DFT results

r²SCAN gives CaGaTeO6 [P-31c] a worst-axis ρ_0λ of 72.8 ×10⁻¹⁶ Ω m² and a current spin polarization of -100 %.
r²SCAN gives Ti5Ga3O [P6_3/mcm] an average volume per atom of 14 Å3/atom.
r2SCAN+rVV10 gives Ba6RhP2I3 [C2/m] a formation energy of -1.5 eV per atom.
r2SCAN+rVV10 predicts that KHg2InS4 [I222] has a bulk modulus of 26 GPa.
r²SCAN predicts that ZrRuIrGa [F-43m] has an occupation n_4s per Ga atom of 1.1, a centre of gravity of the occupied Ga 4s states with respect to the Fermi energy of -7.88 eV, an occupation n_4p per Ga atom of 2.3 and a centre of gravity of the occupied Ga 4p states with respect to the Fermi energy of -4.28 eV.
r2SCAN+rVV10 shifted to the HSE06 gap gives squaric acid (C4H2O4) a refractive index at 589 nm for light polarized along b of 1.47, an index of refraction at 589 nm along a principal axis tilted 20° from a of 2.10 and a refractive index at 589 nm at 20° to the c axis of 2.11.
r²SCAN gives Li3RaAs2 [C2/m] an energy separation between the two highest valence bands of 0.19 eV.
r²SCAN predicts that ZrRh4Zn3 [P4/mmm] has a real part of the relative permittivity at 633 nm of 7.5 and an imaginary relative permittivity (2nk) at 633 nm of 21.
r2SCAN shifted to the HSE06 gap gives Ca2SnGeN4 [Pmn21] a long-wavelength index of refraction of 2.27, an ε_∞ of 5.15, a real part of the complex refractive index at 589 nm of 2.42, a birefringence Δn at long wavelengths of 0.130, a double refraction for 589 nm light of 0.199 and a direct absorption onset at α = 1 μm⁻¹ of 2.40 eV.
r²SCAN predicts that Y2MgPt3Si4 [P-4m2] has a CIELAB lightness L* of 71, a colour parameter a* of 2, a b* (CIELAB color) of 0.00 and a C*_ab of 2.
r²SCAN predicts that Mg6MnSe8 [Fm-3m] has a density of states effective mass for electrons of 0.65 mₑ, a N_c at room temperature of 1.3e+19 cm⁻³, a splitting between the lowest CB and the next like-spin CB of 0.44 eV, a hole mass of 1.2 mₑ, a hole DOS effective mass of 4.1 mₑ and an effective density of states at the valence band edge at room temperature of 2.1e+20 cm⁻³.
r²SCAN predicts that K3TlBe2F8 [P-3m1] has a density of states effective mass for electrons of 3.9 mₑ, a N_c at room temperature of 1.9e+20 cm⁻³, an energy distance from the lowest conduction band to the next of 0.82 eV, a hole mass of 16 mₑ, a hole DOS effective mass of 16 mₑ and an effective density of states at the valence band edge at room temperature of 1.6e+21 cm⁻³.